DFT-r2SCAN gives Ir4P4Se3S [R3] a volume of 16.2 Å³ per atom.